compound, case, method, remark, activation barrier for a jump into an adjacent vacant W site [eV]
Pt-for-W substitution in amorphous W50Si20N30, averaged over sites, RPBE on r2SCAN geometries, not checked against measurements; a learned potential made the glass; sites were chosen for an easy hop of the host's atom, 0.54